Al substituting for Si (site 1 of 4) in Si in C2/m (2.08% Al) was studied in DD-r2SCANH (remark: doubtful), where its net μ_spin per cell equals 1 Bohr magnetons.
Within r2SCAN+rVV10, Ni substituting for Au (site 2 of 2) in orthorhombic Au4Tl2S3 in Pmmn, #59 (1/16 substitution) is found to have a net μ_spin per cell of 1 Bohr magnetons and a largest atomic spin magnetic moment of 0.773 Bohr magnetons.
Within r²SCAN, a neutral In-on-Sb antisite (site 4 of 5) in In7P2Sb5 in Cm (42-atom cell) (remark: doubtful: the moment doesn't fit the electron count, so bands are partly filled on this k-mesh) is found to have a net μ_spin per cell of 0.759 Bohr magnetons and a largest atomic spin magnetic moment of 0.080 Bohr magnetons.
Within GGA-PBEsol, Bi substituting for Si (site 1 of 4) in monoclinic TiSi2C3 in Cm, #8 (1/16 substitution) is found to have a net μ_spin per cell of 0.958 Bohr magnetons and a largest atomic spin magnetic moment of 0.091 Bohr magnetons.
Within r²SCAN, N substituting for O (site 4 of 4) in monoclinic W2InLiO8 in C2/c, #15 (1/32 substitution) is found to have a net μ_spin per cell of 1 Bohr magnetons and a largest atomic spin magnetic moment of 0.652 Bohr magnetons.
Within r2SCAN+rVV10, Fe substituting for Cu (5-fold site) in α-V2Cu3O8 in P-1, #2 (1/6 substitution) is found to have a net μ_spin per cell of 9 Bohr magnetons and a largest atomic spin magnetic moment of 3.888 Bohr magnetons.
Within r²SCAN, Re substituting for Hf in CdI2-type HfS2 (1/9 substitution) is found to have a net μ_spin per cell of 3 Bohr magnetons and a largest atomic spin magnetic moment of 1.895 Bohr magnetons.
Within GGA-PBEsol, Mg substituting for V in alpha-V2O5 in Pmmn (12.5% Mg) (remark: doubtful: the cell's symmetry or starting geometry may have kept it from a lower structure) is found to have a net μ_spin per cell of 3 Bohr magnetons and a largest atomic spin magnetic moment of 1.694 Bohr magnetons.
Within LDA, N substituting for O (site 1 of 2) in rhombohedral BiSrO3 in R3, #146 (4.17% N substitution) is found to have a net μ_spin per cell of 1 Bohr magnetons and a largest atomic spin magnetic moment of 0.365 Bohr magnetons.
Within r²SCAN, Nb substituting for Mo in orthorhombic MoNa2O4 in Fddd, #70 (1/4 substitution) is found to have a net μ_spin per cell of 1 Bohr magnetons and a largest atomic spin magnetic moment of 0.229 Bohr magnetons.
Within LDA, a neutral Te antisite on the Pb site (next to 6 Se) in orthorhombic Pb8SSe6Te in Cmmm, #65 (32 atoms/cell) (remark: doubtful) is found to have a net μ_spin per cell of 0.444 Bohr magnetons and a largest atomic spin magnetic moment of 0.264 Bohr magnetons.
Sb substituting for Ge in Sr2MnGe2OS6 in P-421m (1 in 8) was studied in GGA-PBEsol (remark: not the ground state), where its net μ_spin per cell equals 19 Bohr magnetons and its largest atomic spin magnetic moment equals 4.053 Bohr magnetons.
Vanadium substituting for Sn in orthorhombic ordered Sn0.5Si0.5O2 in Cmmm, #65 (1/4 substitution) was studied in GGA-PBEsol, where its net μ_spin per cell equals 1 Bohr magnetons and its largest atomic spin magnetic moment equals 0.836 Bohr magnetons.
Within r2SCAN+D3(BJ)-ATM, P substituting for O (4-fold site) in CaTiO3 in Imma (1 in 24) is found to have a net μ_spin per cell of 1 Bohr magnetons and a largest atomic spin magnetic moment of 0.427 Bohr magnetons.
Within mBEEF, a neutral Zr antisite on the Li site (site 2 of 2) in monoclinic ZrLi2Rb2Te4 in C2, #5 (36 atoms/cell) is found to have a net μ_spin per cell of 1 Bohr magnetons and a largest atomic spin magnetic moment of 0.231 Bohr magnetons.
Within HSEsol, Pb substituting for Mn in rocksalt MnN (1/16 substitution) (remark: not the ground state; doubtful) is found to have a net μ_spin per cell of 60.93 Bohr magnetons.
A neutral Cl vacancy (2-fold site) in tetragonal MgKCl3 in P4/mbm, #127 (40 atoms/cell) was studied in r²SCAN, where its net μ_spin per cell equals 1 Bohr magnetons and its largest atomic spin magnetic moment equals 0.059 Bohr magnetons.
Within GGA-PBEsol, Hf substituting for Nb in Ba2FeNbO6 in P4/mmm (1 in 4) (remark: not the ground state; doubtful) is found to have a net μ_spin per cell of 16.06 Bohr magnetons.
Within r²SCAN, H substituting for O (3-fold site) in monoclinic LuSeO3F in P21/m, #11 (1/12 substitution) is found to have a net μ_spin per cell of 1 Bohr magnetons.
P substituting for S (next to 3 Hg and 1 Zn) in HgZn3S3Te in P3m1 (1 in 12) was studied in r2SCAN+D3(BJ) (remark: doubtful: the moment doesn't fit the electron count, so bands are partly filled on this k-mesh), where its net μ_spin per cell equals 0.556 Bohr magnetons and its largest atomic spin magnetic moment equals 0.063 Bohr magnetons.
Within HSE, a neutral Cd vacancy (site 1 of 2) in orthorhombic ordered Cd0.75Zn0.25S in Amm2, #38 (32 atoms/cell) is found to have a net μ_spin per cell of 2 Bohr magnetons and a largest atomic spin magnetic moment of 0.345 Bohr magnetons.
A neutral Zn self-interstitial in trigonal Zn4Cd2S3Se3 in P3m1, #156 (48 atoms/cell) was studied in GGA-PBEsol (remark: doubtful), where its net μ_spin per cell equals 0.220 Bohr magnetons and its largest atomic spin magnetic moment equals 0.060 Bohr magnetons.
Mn substituting for Co in K2AuCoO4 in Pm (1 in 4) was studied in r2SCAN+rVV10, where its net μ_spin per cell equals 10 Bohr magnetons and its largest atomic spin magnetic moment equals 3.277 Bohr magnetons.
Ir substituting for Ni in hexagonal perovskite NiBaO3 (1/6 substitution) was studied in optB88-vdW, where its net μ_spin per cell equals 1 Bohr magnetons and its largest atomic spin magnetic moment equals 0.606 Bohr magnetons.
Within LDA, a neutral Al antisite on the Ge site (site 1 of 2) in monoclinic Al2Ge2O7 in P21/m, #11 (44 atoms/cell) is found to have a net μ_spin per cell of 1 Bohr magnetons and a largest atomic spin magnetic moment of 0.353 Bohr magnetons.
Re substituting for Mn in triclinic MnCl2Br2 in P-1, #2 (1/6 substitution) was studied in LDA, where its net μ_spin per cell equals 18 Bohr magnetons and its largest atomic spin magnetic moment equals 2.921 Bohr magnetons.
Pb substituting for Ga in GaAl2B2As5 in R3m (1 in 4) was studied in HSE (remark: doubtful), where its net μ_spin per cell equals 0.000 Bohr magnetons and its largest atomic spin magnetic moment equals 0.000 Bohr magnetons.
Ge substituting for Ga in GaVO4 in Cmcm (1 in 6) was studied in r²SCAN, where its net μ_spin per cell equals 1 Bohr magnetons and its largest atomic spin magnetic moment equals 0.254 Bohr magnetons.
Within r2SCAN+D3(BJ)-ATM, Cd substituting for Tl in monoclinic InTlK2O4 in P2/m, #10 (1/6 substitution) is found to have a net μ_spin per cell of 1 Bohr magnetons and a largest atomic spin magnetic moment of 0.179 Bohr magnetons.
A neutral Zn self-interstitial in orthorhombic Zn3CdCsAs3 in Pmm2, #25 (32 atoms/cell) was studied in TM (remark: doubtful), where its net μ_spin per cell equals 0.296 Bohr magnetons and its largest atomic spin magnetic moment equals 0.053 Bohr magnetons.
Within HLE17, O substituting for F (1-fold site) in orthorhombic PdF4 in Fdd2, #43 (12.5% O substitution) is found to have a net μ_spin per cell of 1.002 Bohr magnetons and a largest atomic spin magnetic moment of 0.946 Bohr magnetons.
Pt substituting for In in zincblende InN (1/27 substitution) was studied in OFR2 (remark: doubtful), where its net μ_spin per cell equals 1 Bohr magnetons and its largest atomic spin magnetic moment equals 0.445 Bohr magnetons.